At the HSE06 hybrid DFT level, Mg2Cd2HgS5 (P1) shows a calculated widest band gap in the vicinity of the Fermi level of 2.348 eV and a calculated HOMO-LUMO energy gap ΔEHL of 2.348 eV.